Simulation summary

compound, space group, theory, result
Ag2YSbSe4, P2/m, r²SCAN shifted to the HSE06 gap, long-wavelength refractive index 3.69; electronic dielectric constant 13.6; refractive index at 589 nm 5.13; optical birefringence (λ → ∞) 0.311; birefringence (λ = 589 nm) 1.250; direct absorption edge (α = 1 μm⁻¹) 1.49 eV
Lu2CBr2, P-3m1, r²SCAN+rVV10 shifted to the HSE06 gap, long-wavelength refractive index 2.61; electronic dielectric constant 6.81; refractive index at 589 nm 2.82; optical birefringence (λ → ∞) 0.286; birefringence (λ = 589 nm) 0.233; direct absorption edge (α = 1 μm⁻¹) 1.81 eV
MnBr3, P-1, r²SCAN+U+rVV10 shifted to the HSE06 gap, long-wavelength refractive index 2.51; electronic dielectric constant 6.28; refractive index at 589 nm 2.27; optical birefringence (λ → ∞) 0.847; birefringence (λ = 589 nm) 0.714; direct absorption edge (α = 1 μm⁻¹) 1.50 eV
AlScSr2S5, Cmc2_1, r²SCAN shifted to the HSE06 gap, long-wavelength refractive index 2.25; electronic dielectric constant 5.06; refractive index at 589 nm 2.35; optical birefringence (λ → ∞) 0.040; birefringence (λ = 589 nm) 0.051; Vd 17
PbHCl3, P-1, r²SCAN+rVV10 shifted to the HSE06 gap, long-wavelength refractive index 1.91; electronic dielectric constant 3.64; refractive index at 589 nm 1.96; optical birefringence (λ → ∞) 0.133; birefringence (λ = 589 nm) 0.146; Vd 24
InBiSrBaO6, F-43m, r²SCAN shifted to the HSE06 gap, long-wavelength refractive index 2.14; electronic dielectric constant 4.58; refractive index at 589 nm 2.28; direct absorption edge (α = 1 μm⁻¹) 1.73 eV; calculated absorption threshold measured from the band-gap energy 0.64 eV; direct absorption edge (α = 10 μm⁻¹) 3.39 eV
CuF2, Pbca, r²SCAN shifted to the HSE06 gap, long-wavelength refractive index 1.63; electronic dielectric constant 2.67; refractive index at 589 nm 1.66; optical birefringence (λ → ∞) 0.150; birefringence (λ = 589 nm) 0.167; Vd 36
Ba2MgB2S6, R-3m, r²SCAN shifted to the HSE06 gap, long-wavelength refractive index 2.21; electronic dielectric constant 4.89; refractive index at 589 nm 2.31; optical birefringence (λ → ∞) 0.328; birefringence (λ = 589 nm) 0.397; direct absorption edge (α = 1 μm⁻¹) 3.36 eV